Simulation summary

Task: estimate the PBE+D3(BJ) result for Ge substituting for Ga (next to 1 In and 3 Te) in InGaSeTe in P3m1 (1 in 8).
Answer: substitution energy 1.07 eV

Task: estimate the PBE result for orthorhombic intermetallic Ru3Ni(110) in No. 36 (9.0 Å film).
Answer: E_vac − EF 4.78 eV

Task: estimate the PBEsol result for a neutral S vacancy (next to 1 Cd and 3 Mg) in MgCdHgS3 in P3m1 (24-atom cell).
Answer: mean radial displacement of the defect's first coordination shell (positive outward) -0.190 Å and displacement d_max of the most displaced host atom 0.782 Å

Q: What does LDA give for monoclinic barium selenide BaSe2(010) in No. 15 (4.8 Å film)?
A: The IP is 5.48 eV.

Q: What does SevenNet-0 (machine-learned potential) give for monoclinic tungsten molybdenum silicide WMoSi4(100) in No. 12 (15.7 Å film)?
A: The E_surf is 1.16 J m-2.

Q: What does LDA give for rhombohedral cobalt nickel silicide CoNiSi4(11-20) in No. 166 (3.7 Å film)?
A: The electronic DOS in a window of about ±0.2 eV centered on the Fermi energy is 0.492 states/eV per atom.

Task: estimate the RPBE result for the (100) surface of GaAl2PAs2 in I-4m2 (8.0 Å film).
Answer: IP 5.22 eV

Q: What does PBE+D3(BJ) give for Si_N (next to 4 Ga) in trigonal AlAsGa2N2 in No. 156 (1 in 8)?
A: The electronic DOS in a window of about ±0.4 eV centered on the Fermi energy is 0.113 states/eV per atom.

Q: What does HSE06 give for the (11-20) surface of Mg4TeSe3 in R3m (4.3 Å film)?
A: The IP is 6.74 eV.

Q: What does PBEsol give for TiCo2Al2 in I4mm?
A: The formation energy from the elements is -0.52 eV atom⁻¹.

Task: estimate the LDA result for Br_Te in trigonal PtSe2Te2Ti in No. 164 (25% Br).
Answer: electronic DOS in a window of about ±0.4 eV centered on the Fermi energy 0.687 states/eV per atom, net μ_spin per cell 0.000 Bohr magnetons and maximum site-projected spin moment 0.000 Bohr magnetons

Task: estimate the r²SCAN result for chalcopyrite CuGaTe2(110) (8.5 Å film).
Answer: IP 4.91 eV

Task: estimate the rev-vdW-DF2 result for monoclinic PtSSe in No. 11.
Answer: electronic DOS in a window of about ±0.4 eV centered on the Fermi energy 0.189 states/eV per atom

Task: estimate the r²SCAN result for Cl_Se (site 2 of 5) in monoclinic Cd6SSe5 in No. 8 (20% Cl).
Answer: calculated widest gap in the density of states around EF 0.951 eV and calculated energy gap between occupied and unoccupied states 0.000 eV

Q: What does PBE give for Sb_Si in c-Si (1 in 32)?
A: The substitution energy is 0.99 eV.

Q: What does SevenNet-l3i5+D3(BJ) (machine-learned potential) give for V_Mo^0 (site 1 of 4) in trigonal Mo4SSe7 in No. 156 (36-atom cell, from the pure elements)?
A: The energy of formation is 3.56 eV.

Q: What does PBE0 give for V_Al^0 in hexagonal indium aluminum oxide InAlO2 in No. 194 (32-atom cell)?
A: The net μ_spin per cell is 3 Bohr magnetons and the maximum site-projected spin moment is 0.344 Bohr magnetons.

Task: estimate the PBE result for a sheet of Bi3SbTe6.
Answer: IP 5.28 eV

Task: estimate the RPBE result for V_Ti^0 (site 3 of 4) in monoclinic hafnium tantalum titanium silicide Hf3TaTi4Si8 in No. 6 (32-atom cell).
Answer: electronic DOS in a window of about ±0.4 eV centered on the Fermi energy 0.402 states/eV per atom

Q: What does PW91 give for the (010) surface of Sb4S3Te3 in C2/m (6.1 Å film)?
A: The IP is 4.50 eV.

Q: What does PBEsol give for monoclinic As2MgO6 in No. 12?
A: The hole effective mass mh* harmonically averaged over directions is 3.033 m₀, the polycrystalline shear modulus in the Voigt-Reuss-Hill approximation is 36.59 GPa, the modulus of elasticity (Hill average) is 89.15 GPa, the largest normal-mode wavenumber at the simulation cell's Brillouin-zone center is 937.4 cm^-1, the ν (Hill average) is 0.218 and the vL (polycrystal) is 5.033 km s⁻¹.

Q: What does r²SCAN give for rhombohedral lutetium aluminum oxide LuAlO3 in No. 167 (remark: doubtful: it includes the strain energy of another functional's geometry)?
A: The formation energy from the elements is -3.53 eV atom⁻¹.

Task: estimate the LDA result for an atomically thin sheet of hexagonal MoSSe in No. 186 (2 layers).
Answer: cleavage energy Ecl 0.35 J m-2

Task: estimate the PBE result for tetragonal Si2W(001) (7.9 Å film).
Answer: electronic DOS in a window of about ±0.2 eV centered on the Fermi energy 0.626 states/eV per atom